{"formula": "LiCu2SbS4", "sg": "I-42m, no. 121", "xc": "BLYP", "formation energy [eV per atom]": -0.5}
{"formula": "MgGa2S4", "sg": "Cmcm, no. 63", "xc": "SevenNet-0 (machine-learned potential)", "shear modulus (Hill average) [GPa]": 30.13, "Young's modulus (Hill average) [GPa]": 79.86, "Poisson's ratio (Hill average)": 0.325, "longitudinal speed of sound in a polycrystal [km/s]": 5.515, "transverse speed of sound in a polycrystal [km/s]": 2.806, "elastic Debye temperature [K]": 356.6}
{"formula": "diamond cubic Si", "sg": "Fd-3m", "xc": "M06-SX", "calculated band gap [eV]": 0.9, "experiment": "band gap = 1.1 eV (bulk)"}
{"formula": "MgCdSTe", "sg": "P3m1", "case": "+1% uniaxial strain along [0001]", "xc": "HSEsol", "calculated smallest direct gap [eV]": 1.431, "energy relative to the unstrained cell [meV/atom]": 0.475, "uniaxial stress, positive in tension [GPa]": 0.616}
{"formula": "WSTe", "sg": "R3m, no. 160", "case": "under 1 GPa", "xc": "PET-MAD-S 1.6+D3(BJ) (machine-learned potential)", "mean lattice thermal conductivity at 300 K [W/(m K)]": 21.80, "lattice thermal conductivity across the c axis at 300 K [W/(m K)]": 31.42, "lattice thermal conductivity along the c axis at 300 K [W/(m K)]": 2.567, "mean lattice thermal conductivity at 300 K with a single isotope of each element [W/(m K)]": 22.93}
{"formula": "ZrSi3CGe3", "sg": "R3m, no. 160", "xc": "MACE-MPA-0 (machine-learned potential)", "lowest optical phonon at the zone centre (negative if imaginary) [cm⁻¹]": 33.38}
{"formula": "Sn3SiGe4", "sg": "Amm2, no. 38", "xc": "DFT-r2SCAN", "remark": "without LO-TO splitting", "highest zone-center phonon [cm⁻¹]": 342}
{"formula": "Ge5Pb3C6", "sg": "Cm", "xc": "DFT-r2SCAN", "remark": "without LO-TO splitting", "highest zone-center phonon [cm⁻¹]": 1731}